Q: What does DFT-r2SCAN give for AlLaBaO4 [P212121, No. 19] (300 K)?
A: The cubic anharmonicity of the forces at classical thermal amplitudes as a percentage of the harmonic term is 16, the 4ph percentage of the scattering rate of heat-carrying modes is 6 and the percentage contribution of tunneling to thermal conductivity is 17.

Task: estimate the DFT-r2SCAN result for MgGaCrS4 [Imma] (at 300 K).
Answer: cubic anharmonicity of the forces at classical thermal amplitudes as a percentage of the harmonic term 17, 4ph percentage of the scattering rate of heat-carrying modes 5 and percentage contribution of tunneling to thermal conductivity 4

Task: estimate the DFT-r2SCAN result for TiMgTeO6 [P-31c, No. 163] (600 K).
Answer: cubic anharmonicity of the forces at classical thermal amplitudes as a percentage of the harmonic term 19, 4ph percentage of the scattering rate of heat-carrying modes 9 and percentage contribution of tunneling to thermal conductivity 16

Task: estimate the DFT-r2SCAN result for ZrHf2Ca3N6 [C2/m, No. 12] (300 K).
Answer: cubic anharmonicity of the forces at classical thermal amplitudes as a percentage of the harmonic term 11, 4ph percentage of the scattering rate of heat-carrying modes 7 and percentage contribution of tunneling to thermal conductivity 5

Q: What does DFT-r2SCAN give for SnZrO4 [I-4m2, No. 119] (600 K)?
A: The cubic anharmonicity of the forces at classical thermal amplitudes as a percentage of the harmonic term is 19, the 4ph percentage of the scattering rate of heat-carrying modes is 11 and the percentage contribution of tunneling to thermal conductivity is 5.

Q: What does DFT-r2SCAN give for PbCa2Si3O9 [P-1, No. 2] (600 K)?
A: The cubic anharmonicity of the forces at classical thermal amplitudes as a percentage of the harmonic term is 20, the 4ph percentage of the scattering rate of heat-carrying modes is 16 and the percentage contribution of tunneling to thermal conductivity is 46.

Q: What does DFT-r2SCAN give for In2Pd3Ca [P63/mmc, No. 194] (300 K)?
A: The cubic anharmonicity of the forces at classical thermal amplitudes as a percentage of the harmonic term is 24, the 4ph percentage of the scattering rate of heat-carrying modes is 12 and the percentage contribution of tunneling to thermal conductivity is 9.

Q: What does r2SCAN+U give for SnNiF6 [R-3, No. 148] (600 K)?
A: The cubic anharmonicity of the forces at classical thermal amplitudes as a percentage of the harmonic term is 27, the 4ph percentage of the scattering rate of heat-carrying modes is 21 and the percentage contribution of tunneling to thermal conductivity is 15.

Task: estimate the r2SCAN+U result for CoBaP2O7 [P-1, No. 2] (300 K).
Answer: cubic anharmonicity of the forces at classical thermal amplitudes as a percentage of the harmonic term 13, 4ph percentage of the scattering rate of heat-carrying modes 16 and percentage contribution of tunneling to thermal conductivity 13

Q: What does r2SCAN+rVV10 give for CaSr2BaSb2O [I4mm, No. 107] (600 K)?
A: The cubic anharmonicity of the forces at classical thermal amplitudes as a percentage of the harmonic term is 24, the 4ph percentage of the scattering rate of heat-carrying modes is 16 and the percentage contribution of tunneling to thermal conductivity is 14.

Q: What does DFT-r2SCAN give for ordered In0.75Ga0.25P [P-43m, No. 215] (600 K)?
A: The cubic anharmonicity of the forces at classical thermal amplitudes as a percentage of the harmonic term is 23, the 4ph percentage of the scattering rate of heat-carrying modes is 38 and the percentage contribution of tunneling to thermal conductivity is 1.

Task: estimate the r2SCAN+rVV10 result for SnCdCu2Te3Se [Cm, No. 8] (300 K).
Answer: cubic anharmonicity of the forces at classical thermal amplitudes as a percentage of the harmonic term 23, 4ph percentage of the scattering rate of heat-carrying modes 16 and percentage contribution of tunneling to thermal conductivity 2

Q: What does DFT-r2SCAN give for PtRb2F6 [P-3m1, No. 164] (300 K)?
A: The cubic anharmonicity of the forces at classical thermal amplitudes as a percentage of the harmonic term is 19, the 4ph percentage of the scattering rate of heat-carrying modes is 25 and the percentage contribution of tunneling to thermal conductivity is 14.

Task: estimate the r2SCAN+U result for PtMnTeO6 [P-31c, No. 163] (600 K).
Answer: cubic anharmonicity of the forces at classical thermal amplitudes as a percentage of the harmonic term 17, 4ph percentage of the scattering rate of heat-carrying modes 8 and percentage contribution of tunneling to thermal conductivity 6

Q: What does DFT-r2SCAN give for Nb2PdO6 [C2/c, No. 15] (600 K)?
A: The cubic anharmonicity of the forces at classical thermal amplitudes as a percentage of the harmonic term is 21, the 4ph percentage of the scattering rate of heat-carrying modes is 10 and the percentage contribution of tunneling to thermal conductivity is 22.

Task: estimate the r2SCAN+U+rVV10 result for VBr3 [P-1] (at 600 K).
Answer: cubic anharmonicity of the forces at classical thermal amplitudes as a percentage of the harmonic term 29, 4ph percentage of the scattering rate of heat-carrying modes 17 and percentage contribution of tunneling to thermal conductivity 14

Q: What does r2SCAN+rVV10 give for ordered SrTe0.25S0.75 [R-3m, No. 166] (300 K)?
A: The cubic anharmonicity of the forces at classical thermal amplitudes as a percentage of the harmonic term is 18, the 4ph percentage of the scattering rate of heat-carrying modes is 8 and the percentage contribution of tunneling to thermal conductivity is 2.

Task: estimate the r2SCAN+rVV10 result for GaS [R-3m, No. 166] (300 K).
Answer: cubic anharmonicity of the forces at classical thermal amplitudes as a percentage of the harmonic term 16, 4ph percentage of the scattering rate of heat-carrying modes 10 and percentage contribution of tunneling to thermal conductivity 0.00

Task: estimate the r2SCAN+U result for BaEr2NiO5 [Immm] (at 300 K).
Answer: cubic anharmonicity of the forces at classical thermal amplitudes as a percentage of the harmonic term 14, 4ph percentage of the scattering rate of heat-carrying modes 10 and percentage contribution of tunneling to thermal conductivity 13

Q: What does r2SCAN+U give for VMnSbO6 [Pbcn, No. 60] (300 K)?
A: The cubic anharmonicity of the forces at classical thermal amplitudes as a percentage of the harmonic term is 14, the 4ph percentage of the scattering rate of heat-carrying modes is 3 and the percentage contribution of tunneling to thermal conductivity is 7.

Q: What does r2SCAN+rVV10 give for TlSbP2S6 [P21, No. 4] (300 K)?
A: The cubic anharmonicity of the forces at classical thermal amplitudes as a percentage of the harmonic term is 16, the 4ph percentage of the scattering rate of heat-carrying modes is 14 and the percentage contribution of tunneling to thermal conductivity is 21.

Task: estimate the r2SCAN+rVV10 result for VIn2Te4 [P-3m1, No. 164] (300 K).
Answer: cubic anharmonicity of the forces at classical thermal amplitudes as a percentage of the harmonic term 21, 4ph percentage of the scattering rate of heat-carrying modes 10 and percentage contribution of tunneling to thermal conductivity 1

Q: What does DFT-r2SCAN give for SrLiN [P42/mmc, No. 131] (600 K)?
A: The cubic anharmonicity of the forces at classical thermal amplitudes as a percentage of the harmonic term is 26, the 4ph percentage of the scattering rate of heat-carrying modes is 13 and the percentage contribution of tunneling to thermal conductivity is 7.

Task: estimate the DFT-r2SCAN result for TaAlSrO5 [C2/c, No. 15] (600 K).
Answer: cubic anharmonicity of the forces at classical thermal amplitudes as a percentage of the harmonic term 21, 4ph percentage of the scattering rate of heat-carrying modes 18 and percentage contribution of tunneling to thermal conductivity 25

Task: estimate the DFT-r2SCAN result for TaMgLaSrO6 [Pc, No. 7] (300 K).
Answer: cubic anharmonicity of the forces at classical thermal amplitudes as a percentage of the harmonic term 14, 4ph percentage of the scattering rate of heat-carrying modes 6 and percentage contribution of tunneling to thermal conductivity 14

Q: What does DFT-r2SCAN give for Cs2Sb3O13P3 [P-1, No. 2] (300 K)?
A: The cubic anharmonicity of the forces at classical thermal amplitudes as a percentage of the harmonic term is 14, the 4ph percentage of the scattering rate of heat-carrying modes is 30 and the percentage contribution of tunneling to thermal conductivity is 56.

Q: What does DFT-r2SCAN give for Ti3O [P312, No. 149] (600 K)?
A: The cubic anharmonicity of the forces at classical thermal amplitudes as a percentage of the harmonic term is 20 and the 4ph percentage of the scattering rate of heat-carrying modes is 4.

Task: estimate the DFT-r2SCAN result for half-Heusler CoTiAs (300 K).
Answer: cubic anharmonicity of the forces at classical thermal amplitudes as a percentage of the harmonic term 12, 4ph percentage of the scattering rate of heat-carrying modes 6 and percentage contribution of tunneling to thermal conductivity 0.00

Task: estimate the r2SCAN+U result for MnSnTeO6 [P-31c] (at 300 K).
Answer: cubic anharmonicity of the forces at classical thermal amplitudes as a percentage of the harmonic term 13, 4ph percentage of the scattering rate of heat-carrying modes 6 and percentage contribution of tunneling to thermal conductivity 3

Q: What does r2SCAN+U give for Ni9O10 [P-1, No. 2] (300 K)?
A: The cubic anharmonicity of the forces at classical thermal amplitudes as a percentage of the harmonic term is 17 and the 4ph percentage of the scattering rate of heat-carrying modes is 3.

Q: What does DFT-r2SCAN give for SnZrBa2O6 [Fm-3m, No. 225] (300 K)?
A: The cubic anharmonicity of the forces at classical thermal amplitudes as a percentage of the harmonic term is 14, the 4ph percentage of the scattering rate of heat-carrying modes is 12 and the percentage contribution of tunneling to thermal conductivity is 5.

Q: What does DFT-r2SCAN give for Sr3AgSbO6 [R-3c] (at 300 K)?
A: The cubic anharmonicity of the forces at classical thermal amplitudes as a percentage of the harmonic term is 16, the 4ph percentage of the scattering rate of heat-carrying modes is 13 and the percentage contribution of tunneling to thermal conductivity is 18.